Computed values

With HSE06 hybrid DFT, we obtain for the Y(La)–Va(O) complex in A-type La2O3 (charge +1, spin 1/2, on the O site with 6 La at a mean 2.73 Å, about Cs symmetry, nucleus: La with 6 O at 2.30 to 2.70 Å, 4.11 Å from the atom with the most spin) a ∫(ρ↑ − ρ↓) dV over the atom's Voronoi cell of 0.117 electrons, a local s-channel spin population (PAW-sphere projection) of 0.003 electrons, an atomic p spin population ρp (PAW sphere) of 0.009 electrons, an integrated d spin density inside the atomic PAW sphere of 0.014 electrons and an atomic f spin population ρf (PAW sphere) of 0.005 electrons.
With transition-state theory on RPBE with r2SCAN+rVV10's prefactor, we obtain for an isolated Sb adatom at the B-type step (triangular microfacet) on Ir(111) (remark: the same calculation in r2SCAN+rVV10 missed its lab check on barriers) a per-path rate constant for interlayer hopping down the step at 25 °C of 650 s⁻¹, a per-path rate constant for interlayer hopping down the step at 100 °C of 53000 s⁻¹, a per-path rate constant for interlayer hopping down the step at 250 °C of 8.1e+06 s⁻¹ and a per-path rate constant for interlayer hopping down the step at 400 °C of 1.3e+08 s⁻¹.
Calculations on the Rh(Ga) defect in GaN (charge 0, spin 1, about C3v symmetry, nucleus: Ga with 4 N at 1.94 to 1.95 Å, 6.39 Å from the atom with the most spin, mean of 6 alike) with HSE06 hybrid DFT (remark: the isotropic part lacks core polarization) yield a principal value of A(⁶⁹Ga) closest to zero of 2.20 MHz, a ⁶⁹Ga principal hyperfine coupling constant (second largest in magnitude) of 2.28 MHz and a gallium-69 hyperfine parameter along the principal axis of strongest coupling of 3.01 MHz.
Calculations on rutile TiO2 with 1 Ti replaced by Y and 1 by Sb in a supercell of 16 formula units (lowest arrangement found, stress-free, space group Cm, the ideal rutile cell's axes a ≤ b, single domain at 0 K and fixed strain) with r2SCAN+rVV10 with PBEsol's Born charges and ε∞ (remark: this method missed its lab check; the rutile cell can't hold a distortion that may lower it; a very soft mode makes the permittivity uncertain along one axis; functionals disagree on how polar it is; the cell is polar, so this may be a frozen ferroelectric's response; undoped rutile TiO2 comes out much too soft) yield an isotropic average of the static dielectric tensor of 390, a static dielectric tensor component εaa of 453, a total (electronic + ionic) dielectric constant along b of 453 and a static permittivity εc of 262.
Calculations on an ordered monolayer of the alcohol C12H26O (R-OH → RO* + ½ H2, R = dodecyl) on (100) face of bare copper (3.94 molecules per nm², 1 per cell) with rev-vdW-DF2 yield a tail gauche bond count of 0 per cell, an average number of bonds to the surface of 2 per molecule and a mean molecule–substrate oxygen–copper bond distance of 1.97 Å.
With r2SCAN+rVV10, we obtain for EtOH adsorbed on amorphous Si3N4 with 4.3 F and 4.3 NH per nm² (coverage 0.86 per nm², intact) (remark: one small patch, and a learned potential made the glass; the surface is metastable, as it has a lower form) a total Bader charge summed over the adsorbate atoms, net of nuclear charge of -0.03 e and a change in vacuum level on adsorption of -0.57 eV.
Calculations on the reaction Al(acac)* → Al* + acac* on Al/Cu-terminated θ-CuAl2(101) (acac: acetylacetonate) with harmonic transition-state theory on r2SCAN+rVV10//rev-vdW-DF2 (remark: the same calculation in rev-vdW-DF2 missed its lab check on barriers; DFT didn't follow the whole path) yield a log10 of the forward rate coefficient in s⁻¹ at 200 °C of 3.5, a log10 of the forward rate coefficient in s⁻¹ at 300 °C of 5.3, a log10 of the forward rate coefficient in s⁻¹ at 400 °C of 6.6 and a log10 of the site-normalized backward rate constant in s⁻¹ at unit coverages, 300 °C of 5.5.
With HSE06 on r2SCAN geometries, we obtain for the 6 Zn atoms in amorphous In-Ga-Zn-O (In:Ga:Zn = 10:1:1) (defect-free, quenched sample 5) (remark: such values missed their lab check; a learned potential made the glass) a mean absolute ⁶⁷Zn quadrupolar coupling constant C_Q over all sites of 20.9 MHz, a mean absolute ⁶⁷Zn C_Q of the 3 ZnO4 sites of 21.4 MHz and a mean absolute ⁶⁷Zn C_Q of the 3 ZnO5 sites of 20.4 MHz.
With r2SCAN+rVV10, we obtain for interstitial Ti in 2H-MoTe2 (space group P63/mmc) a distance between Ti and its nearest neighbor Te in the +2 charge state of 2.77 Å, a distance between Ti and its nearest neighbor Mo in the 0 charge state of 2.43 Å, a distance between Ti and its nearest neighbor Mo in the -1 charge state of 2.60 Å and a distance between Ti and its nearest neighbor Mo in the -2 charge state of 2.64 Å.
Calculations on the TiO2-terminated (001) surface of tetragonal SrTiO3, bare before adsorbing 9.9 HF per nm² (1.21 nm² cell) with r2SCAN+rVV10 (remark: a rebuilt layer, which a real surface needn't reach) yield a mean Bader charge before modification of surface O bonded to 1 H of the added atoms of -1.25 e, a final-state mean Bader charge of surface oxygen bonded to 1 added H of -1.30 e, a mean length of the intact back bonds to Sr, Ti before the modification (surface O bonded to 1 H of the added atoms) of 2.311 Å and a mean length of the intact back bonds to Sr, Ti after the modification (surface O bonded to 1 H of the added atoms) of 2.445 Å.
With ωB97X-D3(BJ), we obtain for the protonolysis reaction SiHF(CH3)2(g) + HF(g) → SiHF2CH3(g) + CH4(g) a ΔS‡ (298 K, 1 bar, singlet path, vs. separated reactants) of -146.3 J/(mol K) and a vibrational zero-point component of Δ‡H on the singlet PES referenced to the separated reactants of 1.4 kJ/mol.
Calculations on a short-circuited TiN(111)/ZrO2(001)/TiN(111) capacitor with a polar Pca2_1 film and Ti-terminated electrodes (8 cation planes thick, rock-salt TiN strained to fit the film, abrupt single-domain model, polarization counted from cubic fluorite, with 1/2 O added for each outermost cation at its top interface, polarized away from the top interface) with RPBE on r2SCAN+rVV10 geometries (remark: the same calculation in HSE06 missed its lab check; a band edge is near the Fermi level in r2SCAN+rVV10, so carriers may spill into the film; electrons in the film probably pin an interface's barrier) yield a Schottky barrier for electrons ΦBn (P away from the contact) of 0.49 eV, an electron injection barrier at the electrode to which the polarization points of 0.20 eV, a depth of the valence-band maximum below the electrode Fermi level (P away from the interface) of 3.47 eV and a hole injection barrier at the electrode to which the polarization points of 3.76 eV.
With r2SCAN+rVV10, we obtain for a Si atom (bonded to 3 O and C) of intact adsorbed SiPh(OMe)3 on bare Mo(110) (coverage 0.65 per nm²) a shortest Si–O bond length of 1.64 Å, a longest Si-O bond distance of 1.67 Å, a bonded Si–C distance of 1.80 Å and a vertical position with respect to the top non-H surface atom prior to adsorption of 2.9 Å.
Calculations on a Ga atom (bonded to 4 O at 1.80 to 1.87 Å) in amorphous In-Ga oxide (In:Ga = 1:5) (defect-free, quenched sample 3) with HSE06 on r2SCAN geometries (remark: such values missed their lab check; a learned potential made the glass) yield a ⁷¹Ga quadrupole coupling constant (C_Q) of -24.0 MHz.
With PBEsol ΔSCF on r2SCAN+rVV10 geometries, we obtain for a Ti atom (in I3Ti; bonded to 3 I, and to Cl of the surface) of reacted TiI4 (split into ClI3Ti (with Cl from the slab, with no bond to the surface) and I (on Si)) on 2×1-reconstructed Si(100) slab with both atoms of every dimer singly Cl-terminated (coverage 0.85 per nm²) (remark: its lab check passed, but had no case like this; its calibration, in a metal, may not carry over; other products may be lower; less sure, as electrons probably drifted into a level that the hole pulls down; less sure for a transition metal in a compound) a Ti 2p3/2 core ionization energy (relative to the vacuum level of the surface with no adsorbate, calibrated using one experimental peak) of 462.10 eV.
Calculations on La on Zr's site next to a vacancy of O in HfZrO4 (space group Pc) (an ordered alloy, in its lowest form at each charge) with HSE06 hybrid DFT (remark: not checked against measurements) yield a relaxation volume in charge state 0 of 8.4 Å³.